DFT results

Calculations on Ag_Zr in a-Zr41Si11N48 (averaged over the different sites) with RPBE on r²SCAN geometries (remark: not checked against measurements; a learned potential made the glass) yield a substitution energy with bulk Ag and bulk Zr as reference states of 3.61 eV.